Simulation summary

- WSi2 (C11b), (112)[1-10] symmetric tilt GB, W on Si site, antisite atoms at a planar density of 1 per 0.82 nm²: RPBE (remark: not checked against measurements; the antisite atom relaxes over 1 Å off that site) segregation energy from a substitutional site in bulk WSi2 (negative if bound) (most stable site) -2.53 eV
- gaseous Sb(vinyl)2, name: divinylantimony: ωB97M-V without VV10//ωB97X-D3(BJ) dipole moment 0.54 D
- Y-doped wurtzite Al0.67Sc0.33N with Y on 16.7% of cation sites, 0 GPa, Al24Sc16Y8N48 quasirandom supercell, single configuration: r2SCAN+rVV10 volume per cation site 25.12 Å³, c/a ratio 1.471, mean internal parameter u 0.4089
- AlF(ads) on Mo(321): detailed balance with unit sticking on optB88-vdW//rev-vdW-DF2 (remark: the same calculation in rev-vdW-DF2 missed its lab check on binding energies) log10 of the desorption rate constant in s⁻¹ (200 °C) -15.3, log10 of the desorption rate constant in s⁻¹ (300 °C) -9.9, log10 of the desorption rate constant in s⁻¹ (400 °C) -6.2
- α-cristobalite SiO2(101) with a single-silanol density of 4.9 nm⁻², band of the Si-O stretch of OH bonded to Si (mixed with the bend of OH bonded to Si; motion of the slab's own bonds; 3 modes per cell) at the reacting site before the step O-H* + SiMe2(NMe2)2 → O-SiMe(NMe2)2* + CH4, cell area 1.6 nm²: rev-vdW-DF2 mean length of the stretching bonds 1.644 Å
- gaseous Mo(iPrCp)H2, name: dihydrido(isopropylcyclopentadienyl)molybdenum: binary-encounter-Bethe (BEB) theory on Hartree-Fock orbitals with an ωB97M-V threshold (remark: not checked against measurements; Hartree-Fock's electronic state may differ from DFT's) total electron-impact ionization cross section at 8 eV 0.0588 Å², total electron-impact ionization cross section at 10 eV 0.491 Å², total electron-impact ionization cross section at 12 eV 1.63 Å², total electron-impact ionization cross section at 15 eV 4.04 Å², total electron-impact ionization cross section at 20 eV 9.11 Å², total electron-impact ionization cross section at 30 eV 16.5 Å²
- COH* dissociation to CO* + H* on the CoAl(110) surface exposing both Al and Co: RPBE//rev-vdW-DF2 activation barrier from the adsorbed reactant 0.97 eV
- NiAl growth by thermal ALD on mixed Al/Ni-terminated NiAl(110) with the pulse sequence Ni(iPrDAD)2–Al(CH3)2Cl–H2, doses: 10 Pa for 2 s then 100 Pa for 10 s then 100 Pa for 10 s, with 5 s purges, iPr-dad: 1,4-diisopropyl-1,4-diazabutadiene: a mean-field microkinetic model on RPBE//rev-vdW-DF2 (worse than guessing on published processes) (remark: this model missed its lab check; the model has no sink for the precursor's carbon, so any that stays limits growth; no growth of NiAl, with solid C favoured; that may be false, as this functional puts deposition too far uphill; not yet steady) net Al growth per cycle (200 °C) 0.0064 atoms/nm², net Ni growth per cycle (200 °C) 0.00 atoms/nm²
- gas-phase dissociation n-C3F7OCF=CF2 → CF2CFOCF2CF2 + CF3, parent molecule: perfluoro(propyl vinyl ether): PBE0-D3(BJ)//ωB97X-D3(BJ) (remark: not checked against measurements) bond dissociation energy at 0 K 3.66 eV
- gaseous RuS, name: ruthenium monosulfide: ωB97M-V//ωB97X-D3(BJ) (remark: not checked against measurements) vertical ionization energy 8.37 eV, vertical electron affinity 1.63 eV, adiabatic electron affinity 1.65 eV, anion vertical detachment energy 1.65 eV
- amorphous In-Ga-Zn oxide (In:Ga:Zn = 2:1:1), Ga atom (bonded to 4 O at 1.84 to 1.87 Å), defect-free, quenched sample 7: HSE06 on r2SCAN geometries (remark: such values missed their lab check; a learned potential made the glass) quadrupole coupling C_Q of ⁷¹Ga 6.2 MHz
- anation of aqueous [AlF(H2O)5]²⁺ by F⁻ yielding [AlF2(H2O)4]⁺ + H2O: ωB97M-V/SMD//B3LYP-D4 with 12 explicit outer waters plus a DLPNO-CCSD(T) correction found without them (remark: the same calculation in ωB97M-V/SMD missed its lab check; the method's mean absolute error on like measurements is 2.3 log units) log10 of the binding constant at 25 °C 7.0
- H3PO4-assisted Si-O hydrolysis step in aqueous etching of SiO2 (modeled by the Si(OH)3-OSi(OH)3 cluster), plus 3 explicit H2O, etchant conc. 1 M, proceeding associatively: PBE0-D3(BJ)/SMD//B3LYP-D4 (remark: this method missed its lab check; in ωB97M-V/SMD it lies below a neighboring minimum, so is no barrier from that side) Gibbs energy of the second transition state relative to the separated reactants (H transfer, 25 °C) 76.2 kJ/mol
- a-Ga-Zn-O (cation ratio Ga:Zn = 1:1), Zn atom (bonded to 5 O; 2.44 Å from the defect) at interstitial H (charge +1; as a hydroxyl; nearest metals Ga at 2.2 Å, Zn at 2.4 Å, Zn at 2.5 Å, Zn at 2.6 Å and Ga at 2.7 Å): DFT-r2SCAN (remark: not checked against measurements; a learned potential made the glass; without the cell's charged background, about 0.2 eV higher per unit of positive charge; with the core hole its sign may differ) initial-state Zn 1s binding-energy shift (relative to its element's mean in the defect-free film) 0.19 eV, initial-state Zn 1s binding-energy shift (relative to the same atom without the defect) 0.46 eV
- [Ru(NH2OH)(H2O)5]³⁺ in aqueous solution, octahedral, doublet, ligand bound by 1 amine N, protonated at O on N; ligand, in any protonation state: hydroxylamine: ωB97M-V/SMD//B3LYP-D4 with no outer waters HOMO energy -10.855 eV, LUMO energy (may be a diffuse state) -1.808 eV, continuum solvation energy -1930.7 kJ/mol, dipole moment (about the center of mass) 2.97 D
- substrate-free ZrO2 film with a thickness of 8 cation layers, cut parallel to the (101) plane of the polar Pca21 crystal, polar axis c, each side gains 1 HCl for every 37 Å² cell, face names follow the film's polarization when cut: PBEsol on r2SCAN+rVV10 geometries (remark: not checked against measurements) energy of the crystal that it was cut from relative to the bulk monoclinic (P21/c) phase 52.3 meV per cation
- wurtzite CdS (space group P63mc), Ti on Cd's site, in the growth that favours it most, with chemical potentials relative to the elements of -1.85 eV for Ti and -0.01 eV for Cd: r2SCAN+rVV10 with HSE06 band edges (remark: not checked against measurements) formation energy with Fermi level at valence band top (charge +2) -1.74 eV, formation energy with Fermi level at valence band top (charge +1) -0.62 eV, formation energy with Fermi level at valence band top (charge 0) 1.37 eV, formation energy with Fermi level in mid gap 0.49 eV
- titanium monosilicide (TiSi) (space group Pnma, no. 62), freestanding 0.73 nm (010) film, 4-layer slab at 300 K, current in the [100] direction: DFT-r2SCAN (remark: not checked against measurements) ballistic conductance per width (Fermi level shifted by -0.2 eV) 3.80 G₀/nm, ballistic conductance per width (Fermi level shifted by -0.1 eV) 3.07 G₀/nm, ballistic conductance per width (Fermi level shifted by +0.1 eV) 2.79 G₀/nm, ballistic conductance per width (Fermi level shifted by +0.2 eV) 3.27 G₀/nm
- zinc-blende SiGe, W(i) defect, chemically ordered alloy, total spin moment of 1 μ_B in the +1 charge state and 0 μ_B in the 0 charge state: HSE06 + one-dimensional multiphonon theory (remark: from an extrapolated curve; other routes probably dominate; such values missed their lab check badly, and real capture can be far faster) direct multiphonon capture cross-section at 300 K (hole capture at charge 0) 2.4e-16 cm², direct multiphonon capture cross-section at 150 K (hole capture at charge 0) 5e-17 cm², direct multiphonon capture cross-section at 450 K (hole capture at charge 0) 5.6e-16 cm², direct multiphonon capture coefficient at 300 K (hole capture at charge 0) 4.2e-09 cm³/s, activation energy of the capture cross-section near 300 K (hole capture at charge 0) 0.06 eV
- substitutional Mo on the W site next to S vacancy in freestanding 2H-WS2 monolayer: dielectric-dependent range-separated hybrid r2SCAN (remark: such values missed their lab check) transition level above valence band (0/-1) 2.09 eV, transition level below conduction band (0/-1) 0.84 eV, transition level relative to the vacuum level (0/-1) -4.34 eV
- bare TiN(100), reaction Ru(C6H6)(chd) → Ru(chd)* + C6H6* (Ru(C6H6)(chd) = (benzene)(1,3-cyclohexadiene)ruthenium) at a full inhibitor layer of acetylacetone (enol) (bound by Hacac → C5H7O2* + ½ H2; 3.4 per nm²), less one molecule per cell,, 1.78 nm² cell: rev-vdW-DF2//r2SCAN+rVV10 (remark: not checked against measurements; from a constrained structure, not a true saddle) transition-state energy (relative to the separated reactants) 1.19 eV, shift of the transition-state energy by the inhibitor (inhibited less uninhibited surface, each at its best site) 1.88 eV
- a-Ga-Zn-O (cation ratio Ga:Zn = 1:5), O atom (bonded to 1 Ga and 3 Zn; 3.11 Å from the defect) at an O vacancy holding one H (charge +1; as H on metal; the missing O was bonded to 4 Zn; nearest metals Zn at 1.7 Å, Zn at 2.1 Å, Zn at 2.7 Å, Zn at 2.7 Å and Ga at 3.2 Å): DFT-r2SCAN (remark: such values missed their lab check; a learned potential made the glass; the sign means little, as η is near 1) quadrupole coupling C_Q of ¹⁷O 2.05 MHz, field-gradient asymmetry η 0.97
- reactant complex of the gas-phase protolysis Rh(cod)Cp + HCOOH → Rh(HCOO)(cod) + CpH, singlet; cod: 1,5-cyclooctadiene: ωB97X-D3(BJ) H-C distance (bond that the reaction forms) 2.65 Å, H-C Mayer bond order (bond that the reaction forms) 0.00
- wurtzite aluminum nitride, N(Al) defect, spin-polarized, total moment 0 μB at charge state 0 and 1 μB at charge state -1, not the lowest-energy structure but a metastable one at charge state 0: HISS (remark: a lower electronic state was found; such barriers missed their lab check, and real ones can be far lower) classical capture barrier from the configuration-coordinate curves (electron capture at charge 0) 1.63 eV, Marcus capture barrier (electron capture at charge 0) 1.20 eV, classical capture barrier from the configuration-coordinate curves (hole capture at charge -1) 0.66 eV, Marcus capture barrier (hole capture at charge -1) 0.38 eV